First-principles data

formula, theory, remark, "log10 of the backward rate constant in s⁻¹ (300 °C, per site at unit coverages)"
the reaction Ru(C2H5)(CO)2* → Ru(CO)2* + C2H5* on Ru(0001), harmonic transition-state theory on RPBE//rev-vdW-DF2, a ligand is bound by another atom than usual, 9.9